With r²SCAN, we obtain for an ordered alloy with Sb on 1 of 8 As sites in GaAs (F-43m) (neutral Ga8As7Sb cell of symmetry F-43m, in shear on (111) along [11-2], other stresses relaxed) a Cauchy shear stress at 42% shear strain of 5.68 GPa and a Cauchy shear stress at 45.5% shear strain of 5.16 GPa.
With RPBE, we obtain for TiSi2 (Fddd) (C54 structure, axes b < a < c, in shear on (001) along [010], other stresses relaxed) (remark: past the first instability in r2SCAN) a Cauchy shear stress at 24.5% shear strain of 19.8 GPa and a Cauchy shear stress at 28% shear strain of 19.1 GPa.